Computed values

Compound  Symmetry  Functional  Binding energy of the exciton by the Wannier-Mott model [eV]  Radius of the exciton by the Wannier-Mott model [Å]
tetragonal GeS2  I-42d  the Wannier-Mott model (on r2SCAN's masses and permittivity)  0.258  5.1
CdZnOF2  Cc  the Wannier-Mott model (on r2SCAN's masses and permittivity)  0.302  7.3
K4H3(OH)  R3m  the Wannier-Mott model (on r2SCAN's masses and permittivity)  0.876  3.3
Sr2Mg7As6  R-3  the Wannier-Mott model (on r2SCAN's masses and permittivity)  0.023  40.0
Be3As2  I-42d  the Wannier-Mott model (on r2SCAN's masses and permittivity)  0.017  43.4
CsPb2F5  I4/mmm  the Wannier-Mott model (on r2SCAN's masses and permittivity)  0.401  5.6
tetragonal CsAuCl3 perovskite  -  the Wannier-Mott model (on r2SCAN's masses and permittivity)  0.051  21.6
rock-salt aluminum nitride  -  the Wannier-Mott model (on r2SCAN's masses and permittivity)  0.131  11.6
Sb2O2ICl  P-1  the Wannier-Mott model (on r2SCAN's masses and permittivity)  0.274  6.1
CuGe2O3(PO4)  R3  the Wannier-Mott model (on r2SCAN's masses and permittivity)  0.425  5.2
GaOF  Pnma  the Wannier-Mott model (on r2SCAN's masses and permittivity)  0.494  5.1
K2HgSnS4  I-42m  the Wannier-Mott model (on r2SCAN's masses and permittivity)  0.153  9.8
K2SbAsSe4  C2  the Wannier-Mott model (on r2SCAN's masses and permittivity)  0.121  10.3
potassium hydride (KH)  Fm-3m  the Wannier-Mott model (on r2SCAN's masses and permittivity)  0.705  3.9
Li3BaCd2P3  R3m  the Wannier-Mott model (on r2SCAN's masses and permittivity)  0.015  53.1
Na2BaH3I  I4mm  the Wannier-Mott model (on r2SCAN's masses and permittivity)  0.580  3.6
MoAsTe  P63/mmc  the Wannier-Mott model (on r2SCAN's masses and permittivity)  0.018  22.7
RaCuTeF  P4/nmm  the Wannier-Mott model (on r2SCAN's masses and permittivity)  0.082  14.5
Cd3SCl4  R3m  the Wannier-Mott model (on r2SCAN's masses and permittivity)  0.190  9.7
Hg5Cl4  C2/m  the Wannier-Mott model (on r2SCAN's masses and permittivity)  0.178  7.1
GaSe  P-6m2  the Wannier-Mott model (on r2SCAN's masses and permittivity)  0.037  30.9
Cs2HfSe3  Cmcm  the Wannier-Mott model (on r2SCAN's masses and permittivity)  0.221  7.4
Ca3AsP  R-3  the Wannier-Mott model (on r2SCAN's masses and permittivity)  0.060  18.3
boron sulfide (B2S3)  P1  the Wannier-Mott model (on r2SCAN's masses and permittivity)  0.491  3.7
lead hafnate (PbHfO3)  R3c  the Wannier-Mott model (on r2SCAN's masses and permittivity)  0.119  10.9
BaPbO2  C2/c  the Wannier-Mott model (on r2SCAN's masses and permittivity)  0.186  7.4
ZnGa2P3H3Se  Cmc21  the Wannier-Mott model (on r2SCAN's masses and permittivity)  0.053  21.4